DFT results

the aqueous conversion of [Ce(C3H2O4)(H2O)8]⁺ (tricapped trigonal prismatic, doublet, ligand bound by 1 carboxyl O) to [Ce(C3H2O4)(H2O)7]⁺ (square antiprismatic, doublet, ligand bound by 1 carboxyl O), balanced by liquid water; ligand, in any protonation state: malonate / LC-ωPBE-D3(BJ)/SMD//B3LYP-D4 with no outer waters (remark: not checked against measurements) / standard Gibbs energy change at 25 °C: -2.1 kJ/mol
aqueous conversion of [Y(HO2)2(OH)(H2O)3] (distorted dodecahedral, singlet, ligand bound by 2 O and 2 OH, protonated at coordinated O ×2) to [Y(HO2)2(OH)(H2O)4] (dodecahedral, singlet, ligand bound by 2 O and 1 OH, protonated at O and coordinated O), balanced by liquid water; ligand, in any protonation state: peroxide / r²SCAN-D4/SMD//B3LYP-D4 with no outer waters (remark: not checked against measurements) / standard Gibbs energy change at 25 °C: 13.0 kJ/mol
aqueous conversion of [Ge(HO2)2(OH)4]²⁻ (octahedral, singlet, ligand bound by 2 O, protonated at O ×2) to [Ge(HO2)(O2)(OH)3]²⁻ (trigonal bipyramidal, singlet, ligand bound by 2 O, protonated at O), balanced by liquid water; ligand, in any protonation state: peroxide / ωB97M-V/SMD//B3LYP-D4 with no outer waters (remark: not checked against measurements) / standard Gibbs energy change at 25 °C: 16.2 kJ/mol
aqueous conversion of [Ru(C6H15NO3)(H2O)3]³⁺ (octahedral, doublet, ligand bound by 2 alcohol OH and 1 amine N, protonated at alcohol O and coordinated alcohol O ×2) to [Ru(C6H16NO3)(OH)(H2O)4]³⁺ (octahedral, doublet, ligand bound by 1 alcohol OH, protonated at alcohol O ×2, amine N and coordinated alcohol O), balanced by liquid water; ligand, in any protonation state: triethanolamine / ωB97M-V/SMD//B3LYP-D4 with 12 explicit outer waters and a learned potential's vibrations (remark: not checked against measurements; unsure by about 10 kJ/mol) / standard Gibbs energy change at 25 °C: 42.0 kJ/mol
the aqueous conversion of [Ce(NO3)(OH)(H2O)6]⁺ (distorted tricapped trigonal prismatic, doublet, ligand bound by 2 O) to [Ce(NO3)(OH)(H2O)5]⁺ (dodecahedral, doublet, ligand bound by 2 O), balanced by liquid water; ligand, in any protonation state: nitrate / LC-ωPBE-D3(BJ)/SMD//B3LYP-D4 with no outer waters (remark: not checked against measurements) / standard Gibbs energy change at 25 °C: 2.1 kJ/mol
aqueous conversion of [Hf(C3H2O4)(OH)2(H2O)3] (distorted pentagonal bipyramidal, singlet, ligand bound by 2 carboxyl O) to [Hf(C3H2O4)(OH)2(H2O)2] (octahedral, singlet, ligand bound by 2 carboxyl O), balanced by liquid water; ligand, in any protonation state: malonate / r²SCAN-D4/SMD//B3LYP-D4 with no outer waters (remark: not checked against measurements) / standard Gibbs energy change at 25 °C: -9.0 kJ/mol
the aqueous conversion of [Fe(CH2O2)(OH)(H2O)4]²⁺ (octahedral, sextet, ligand bound by 1 carboxyl O, protonated at carboxyl O) to [Fe(CHO2)(H2O)5]²⁺ (octahedral, sextet, ligand bound by 1 carboxyl O), balanced by liquid water; ligand, in any protonation state: formate / PBE0-D3(BJ)/SMD//B3LYP-D4 with no outer waters (remark: not checked against measurements) / standard Gibbs energy change at 25 °C: -3.6 kJ/mol
the aqueous conversion of [Sc(SO4)(H2O)5]⁺ (pentagonal bipyramidal, singlet, ligand bound by 2 sulfuryl O) to [Sc(SO4)(H2O)6]⁺ (capped trigonal prismatic, singlet, ligand bound by 1 sulfuryl O), balanced by liquid water; ligand, in any protonation state: sulfate / LC-ωPBE-D3(BJ)/SMD//B3LYP-D4 with no outer waters (remark: not checked against measurements) / standard Gibbs energy change at 25 °C: 18.7 kJ/mol
aqueous conversion of [Hf(SO4)(OH)2(H2O)3] (distorted octahedral, singlet, ligand bound by 1 sulfuryl O) to [Hf(SO4)(OH)2(H2O)2] (octahedral, singlet, ligand bound by 2 sulfuryl O), balanced by liquid water; ligand, in any protonation state: sulfate / LC-ωPBE-D3(BJ)/SMD//B3LYP-D4 with no outer waters (remark: not checked against measurements) / standard Gibbs energy change at 25 °C: 4.3 kJ/mol
aqueous conversion of [CuI(H2O)4]⁺ (square pyramidal, doublet) to [CuI(H2O)5]⁺ (octahedral, doublet), balanced by liquid water / r²SCAN-D4/SMD//B3LYP-D4 with no outer waters (remark: not checked against measurements) / standard Gibbs energy change at 25 °C: 2.0 kJ/mol
aqueous conversion of [Pb(NO3)(H2O)4]⁺ (roughly square pyramidal, singlet, ligand bound by 1 O) to [Pb(NO3)(H2O)2]⁺ (pyramidal, with the ion at the apex, singlet, ligand bound by 2 O), balanced by liquid water; ligand, in any protonation state: nitrate / r²SCAN-D4/SMD//B3LYP-D4 with no outer waters (remark: not checked against measurements) / standard Gibbs energy change at 25 °C: -7.5 kJ/mol
aqueous conversion of [Hf(C6H5O2)(OH)(H2O)5]²⁺ (dodecahedral, singlet, ligand bound by 1 phenolic O and 1 phenolic OH, protonated at coordinated phenolic O) to [Hf(C6H4O2)(H2O)6]²⁺ (dodecahedral, singlet, ligand bound by 2 phenolic O), balanced by liquid water; ligand, in any protonation state: catecholate / LC-ωPBE-D3(BJ)/SMD//B3LYP-D4 with no outer waters (remark: not checked against measurements) / standard Gibbs energy change at 25 °C: -8.2 kJ/mol